With DFT (r2SCAN), we obtain for NiAu4S3 [C2/m] a density of 7.75 g/cm³, an energy above competing phases of 74 meV/atom and a cohesive energy of 3.54 eV/atom.
Calculations on B10N4Zr9 [P-6m2] with DFT (r2SCAN) yield a density of 6.52 g/cm³, an energy above competing phases of 9 meV/atom, a cohesive energy of 7.12 eV/atom and a states at Fermi level of 0.17 per eV per atom.
Calculations on InPaO4 [C2/c] with DFT (r2SCAN) yield a density of 8.96 g/cm³ and a cohesive energy of 6.33 eV/atom.
Calculations on CoO6PSb [P21/c] with r2SCAN+U+rVV10 yield a density of 5.07 g/cm³ and an energy above competing phases of 59 meV/atom.
With DFT (r2SCAN), we obtain for Be23Si5N22 [Pmm2] a density of 2.99 g/cm³, an energy above competing phases of 44 meV/atom and a cohesive energy of 5.57 eV/atom.
With DFT (r2SCAN), we obtain for BaAlRhO4 [P21/m] a density of 5.89 g/cm³, an energy above competing phases of 56 meV/atom and a cohesive energy of 5.60 eV/atom.
With DFT (r2SCAN), we obtain for NY3 [P63/mmc] a density of 4.88 g/cm³, a cohesive energy of 5.19 eV/atom and a states at Fermi level of 0.541 per eV per atom.
With DFT (r2SCAN), we obtain for Fe3GaGe2Hf3 [P-62m] a density of 10.82 g/cm³, an energy above competing phases of 21 meV/atom, a cohesive energy of 5.34 eV/atom and a states at Fermi level of 0.53 per eV per atom.
With r2SCAN+rVV10, we obtain for AsNOTh2 [P3m1] a density of 9.56 g/cm³, an energy above competing phases of -25 meV/atom and a cohesive energy of 7.26 eV/atom.
With DFT (r2SCAN), we obtain for O5Sr4Zn [C2/m] a density of 5.13 g/cm³, an energy above competing phases of 19 meV/atom and a cohesive energy of 4.98 eV/atom.
With optB86b-vdW, we obtain for AuKTe [P63/mmc] a density of 6.55 g/cm³, an energy above competing phases of -57 meV/atom and a states at Fermi level of 0.03 per eV per atom.
With DFT (r2SCAN), we obtain for Au4S3Sr [P-1] a density of 8.41 g/cm³, an energy above competing phases of 13 meV/atom and a cohesive energy of 3.73 eV/atom.
Calculations on CInMn2 [R-3m] with DFT (r2SCAN) yield a density of 7.63 g/cm³, a cohesive energy of 4.16 eV/atom and a states at Fermi level of 0.231 per eV per atom.
With r2SCAN+rVV10, we obtain for Fe2S5SbSc [C2/m] a density of 3.73 g/cm³, an energy above competing phases of 76 meV/atom and a cohesive energy of 4.47 eV/atom.
Calculations on CuGaTi6 [P4/mmm] with DFT (r2SCAN) yield a density of 5.43 g/cm³, an energy above competing phases of 79 meV/atom, a cohesive energy of 4.49 eV/atom and a states at Fermi level of 0.93 per eV per atom.
With DFT (r2SCAN), we obtain for Ga2N4NiZr [R-3m] a density of 6.27 g/cm³, an energy above competing phases of 280 meV/atom and a cohesive energy of 4.97 eV/atom.
Calculations on CdS4Sb4 [P-3m1] with r2SCAN+D4 yield a density of 5.18 g/cm³, an energy above competing phases of 71 meV/atom and a states at Fermi level of 0.03 per eV per atom.
Calculations on Ge2MnPd [P-3m1] with DFT (r2SCAN) yield a density of 7.58 g/cm³, an energy above competing phases of 94 meV/atom, a cohesive energy of 3.98 eV/atom and a states at Fermi level of 0.27 per eV per atom.
With r2SCAN+U, we obtain for As2O7V2 [I41md] a density of 3.72 g/cm³ and an energy above competing phases of 169 meV/atom.
With DFT (r2SCAN), we obtain for AsNi3Ti2Zr [Pmm2] a density of 7.30 g/cm³, an energy above competing phases of 128 meV/atom, a cohesive energy of 5.16 eV/atom and a states at Fermi level of 0.55 per eV per atom.
With DFT (r2SCAN), we obtain for HfO5Pd2 [P2/m] (non-spin-polarized) a density of 8.27 g/cm³, a cohesive energy of 5.27 eV/atom and a states at Fermi level of 0.119 per eV per atom.
Calculations on AsGaSe [Pm] with DFT (r2SCAN) yield a density of 4.75 g/cm³, an energy above competing phases of 31 meV/atom and a cohesive energy of 3.21 eV/atom.
Calculations on CoFePd3Sn4Ti4 [P42mc] with DFT (r2SCAN) yield a density of 7.80 g/cm³, an energy above competing phases of 35 meV/atom, a cohesive energy of 4.61 eV/atom and a states at Fermi level of 0.27 per eV per atom.
Calculations on Co3N5W [P63mc] with DFT (r2SCAN) yield a density of 8.72 g/cm³, an energy above competing phases of 95 meV/atom, a cohesive energy of 5.19 eV/atom and a states at Fermi level of 0.37 per eV per atom.